Q: What does r2SCAN+rVV10 give for Mn2PCl (space group P-6m2, no. 187)?
A: The computed minimum direct energy gap is 1.43 eV.

Task: estimate the r2SCAN+U result for Ca4NiO5 (space group P21/m, no. 11).
Answer: computed minimum direct energy gap 3.93 eV

Q: What does r2SCAN give for K4Cu4AlF15 (space group Pm, no. 6)?
A: The computed minimum direct energy gap is 1.20 eV.

Task: estimate the r2SCAN result for RbAlGe2O6 (space group C2/m, no. 12).
Answer: computed minimum direct energy gap 5.16 eV

Task: estimate the HSE06 result for KFeF4 (space group P21/c).
Answer: computed minimum direct energy gap 4.86 eV

Q: What does r2SCAN give for crednerite (CuMnO2)?
A: The computed minimum direct energy gap is 1.11 eV.

Task: estimate the HSE06 result for TiTeI (space group C2/m, no. 12).
Answer: computed minimum direct energy gap 1.29 eV and mass density 4.92 g cm⁻³

Task: estimate the r2SCAN+rVV10 result for cubic Li3Bi.
Answer: computed minimum direct energy gap 1.61 eV

Q: What does HSE06 give for CdThV2O8 (space group I-4m2, no. 119)?
A: The computed minimum direct energy gap is 4.62 eV.

Q: What does HSE06 give for CaThF6 (space group Pmma, no. 51)?
A: The computed minimum direct energy gap is 8.95 eV.

Q: What does r2SCAN+U give for LiCo(CO3)2 (space group R-3, no. 148)?
A: The computed minimum direct energy gap is 3.01 eV.

Task: estimate the HSE06 result for ordered Cs0.25Rb0.25Na0.5H (space group P4mm, no. 99).
Answer: computed minimum direct energy gap 3.99 eV